Computed values

Calculations on Te on Br's site in Ta3SBr7 (space group Cm) (site 2a at 0.44 0 0.27, in the growth that favours it most) with r2SCAN+rVV10 with HSE06 band edges yield a formation energy with Fermi level at valence band top (charge +1) of 0.52 eV, a formation energy with Fermi level at valence band top (charge 0) of 0.56 eV and a formation energy with Fermi level at valence band top (charge -1) of 1.49 eV.

Calculations on Na₂ZnB₆O₁₁(100) surface (space group C2/c, #15) (half a plane of ZnO termination above O, from the bulk band edges) with hybrid DFT (HSE06) yield an ionization energy of 8.07 eV.

With hybrid DFT (HSE06), we obtain for Mg migration by the interstitial mechanism in GaN (space group P63mc) (wurtzite, charge +2) a migration barrier (in all three dimensions) of 2.11 eV.

With DFT (r2SCAN), we obtain for Li₂Pd(101̄1) surface (space group P6/mmm, #191) (Li termination above Pd) a surface energy of 0.91 J/m2.

Calculations on an O-for-F substitution in lithium tetrafluoroaurate (space group C2/c, #15) (site 8f at 0.11 0.1 0.68) with r2SCAN with HSE06 band edges yield an emission width at 300 K (hole capture at charge -1) of 0.51 eV.

With DD-RSH-CAM, we obtain for a Si-for-B substitution in Na₃BP₂ (space group P2₁/c, #14) a transition level above valence band (+1/0) of 1.35 eV, a transition level below conduction band (+1/0) of 1.92 eV, a transition level above valence band (0/-1) of 1.90 eV, a transition level below conduction band (0/-1) of 1.37 eV, a transition level above valence band (-1/-2) of 3.15 eV and a transition level below conduction band (-1/-2) of 0.12 eV.

With DFT (r2SCAN), we obtain for the (031) surface of Y3Si5 (space group Fdd2) (ending in Si over 2 Si) a work function of 4.14 eV.

With r2SCAN+rVV10, we obtain for the (110) surface of Ag2HgSnSe4 (space group Pmn21) (ending in HgSe over AgSe) a surface energy of 0.29 J/m2.